With harmonic transition-state theory on rev-vdW-DF2, we obtain for the reaction HCOOH* → COOH* + H* on Ru(0001) precovered with 1.3 hfac per nm² (1.59 nm² cell, hfac: hexafluoroacetylacetonate) (remark: this method missed its lab check on clean surfaces' barriers; any barrier to entering the layer is left out) a log10 of the reactive uptake coefficient at 300 °C, excluding site blocking by the layer of 0.0.